DFT results

SiSn (Sn fraction 0.09375)/SiGe (Ge fraction 0.5625) interface, coherently strained to (001)-oriented Si₀.₅Ge₀.₅; HSE06 + spin-orbit coupling (remark: the electron barrier from the first layer into the second missed its lab check); E_c(second layer) - E_c(first layer) 0.252 eV
LaRhIrGe₂ (P4/nmm, tetragonal); DFT-r2SCAN; Ir-site V_zz -3.98 ×10²¹ V/m²; (V_xx − V_yy)/V_zz at the Ir site 0.00; Ir quadrupolar coupling magnitude 78.5 MHz; highest zero-field quadrupole resonance frequency of the Ir nuclei 39.3 MHz
CaB2C2 (I4/mcm), Gd on Ca's site, in the growth that favours it most; r2SCAN with HSE06 band edges (remark: further charges may be stable; Its formation energy is below zero at every Fermi level, so either the crystal takes up this defect in bulk, or a competing phase that would limit it isn't listed); E_form (E_F at midgap) -0.60 eV
Cs₆AuH₃F₂ (C2/m, monoclinic); r2SCAN+rVV10; Au-site V_zz 2.39 ×10²¹ V/m²; (V_xx − V_yy)/V_zz at the Au site 0.55; Au quadrupolar coupling magnitude 31.6 MHz; highest zero-field quadrupole resonance frequency of the Au nuclei 16.6 MHz
Sr₂Pd₃PtIn₄ (P4̄m2, tetragonal); DFT-r2SCAN; Pt-site V_zz 16.7 ×10²¹ V/m²; (V_xx − V_yy)/V_zz at the Pt site 0.00
Ca₂Co(CN)₂ (Ibam, orthorhombic); r2SCAN + spin-orbit coupling; anisotropy constant K 0.0054 MJ/m³; magnetocrystalline anisotropy energy 0.0059 meV per magnetic atom
Ba₂CoSbO₆ (C2/m, monoclinic); r2SCAN+U shifted to the HSE06 gap; refractive index n (λ → ∞) 2.07; high-frequency relative permittivity 4.29; refractive index at 589 nm 2.16; Δn(λ → ∞) 0.138; birefringence Δn at 589 nm 0.198; photon energy hν at the 1 per micron onset of direct absorption 2.75 eV
ordered MgSe₀.₅S₀.₅ (P4̄m2, tetragonal); DFT-r2SCAN (remark: signs depend on the cell's orientation); r51 (ionic) 0.67 pm/V; r13 (ionic) 0.67 pm/V
MgHf₂O₅ (Cmcm, orthorhombic), magnesium on the hafnium site (MgHf), in the growth that favours it most; r2SCAN with HSE06 band edges (remark: further charges may be stable); ΔE_f(q = 0) with the Fermi energy at the VBM 3.07 eV; ΔE_f(q = -1) with the Fermi energy at the VBM 4.79 eV; ΔE_f(q = -2) with the Fermi energy at the VBM 6.59 eV
Ni7IrPt4 (P-3m1); DFT-r2SCAN; Ir-site V_zz 9.03 ×10²¹ V/m²; (V_xx − V_yy)/V_zz at the Ir site 0.00; Ir quadrupolar coupling magnitude 178 MHz; highest zero-field quadrupole resonance frequency of the Ir nuclei 89.1 MHz
C12H16CaK2N12O16 (C2/m), O on N's site, site 4g at 0 0.15 0; r2SCAN+rVV10 with HSE06 band edges; (−2/−1) defect level below the bottom of the conduction band 0.14 eV
BaMg₂Au₂Sn₂ (R3̄m, rhombohedral), 197Au Mössbauer parameters; DFT-r2SCAN; ΔE_Q(Au) 1.91 mm/s; Au-site V_zz 18.0 ×10²¹ V/m²; (V_xx − V_yy)/V_zz at the Au site 0.00
CaLa₂CrO₆ (P1̄, triclinic); r2SCAN + spin-orbit coupling; orbital moment of Cr with magnetisation in the [0.73 0.61 1] direction -0.035 Bohr magnetons; orbital moment of Cr with magnetisation in the [1 −0.10 0.14] direction -0.034 Bohr magnetons
La₂Cr₂Si₂N (C2/m, monoclinic); r2SCAN + spin-orbit coupling; orbital moment of Cr with magnetisation in the [−0.05 0 1] direction -0.023 Bohr magnetons; orbital moment μ_L of Cr for b-axis magnetisation -0.025 Bohr magnetons
Mg₈RuGa₂ (C2/m, monoclinic); DFT-r2SCAN; elastic anisotropy index Aᵁ 0.84
Na₃CrPu₂Te₆ (C2/m, monoclinic); DFT-HSE06; calculated minimum vertical gap between the valence and conduction bands 1.14 eV
Ca₅P₃F (P6₃/mcm, hexagonal), n-type carriers; HSE06 + spin-orbit coupling; thermoelectric power (TEP) at 900 K with doping of 1e+18 per cubic centimetre -740 μV/K; thermoelectric power (TEP) at 900 K with doping of 1e+19 per cubic centimetre -545 μV/K; thermoelectric power (TEP) at 900 K with doping of 1e+20 per cubic centimetre -348 μV/K; thermoelectric power (TEP) at 900 K with doping of 1e+21 per cubic centimetre -162 μV/K
K₂Pb(OH)₆ (R3̄, rhombohedral), at 300 K; DFT-r2SCAN; median τ_ph (heat carriers) 6.2 ps
AgNO₃ (Pbca, orthorhombic), p-type conduction; HSE06 + spin-orbit coupling; (PF/τ)_max (600 K) 8.5 ×10¹⁰ W/(m K² s); (PF/τ)_max (900 K) 9.9 ×10¹⁰ W/(m K² s)
Bi8Te9 (R-3m); HSE06 + spin-orbit coupling; undoped conductivity σ along lattice vector c divided by scattering time τ at 300 K 0.81 ×10¹⁸ per Ω m s; undoped conductivity σ along lattice vector c divided by scattering time τ at 600 K 0.99 ×10¹⁸ per Ω m s; undoped conductivity σ along lattice vector c divided by scattering time τ at 900 K 1.5 ×10¹⁸ per Ω m s
wolframite InNbO₄, niobium on the indium site (NbIn); r2SCAN with HSE06 band edges; (+1/+2) defect level below the bottom of the conduction band 1.00 eV; donor ionization energy (0/+1) 0.60 eV
MgAu₂F₁₂ (P4̄m2, tetragonal); r2SCAN+rVV10; Au-site V_zz -18.3 ×10²¹ V/m²; (V_xx − V_yy)/V_zz at the Au site 0.02
La₃FeAl₃Si₂ (P6̄2m, hexagonal); r2SCAN + spin-orbit coupling; m_L(La) with spins along the c direction -0.006 Bohr magnetons; m_L(Fe) with spins along the c direction 0.053 Bohr magnetons; orbital moment μ_L of Fe for b-axis magnetisation 0.050 Bohr magnetons
4H-SiC, sodium substituting for carbon (NaC), site 2b at 1/3 2/3 0.44, in the growth that favours it most; r2SCAN with HSE06 band edges; E_form (E_F at midgap) 8.44 eV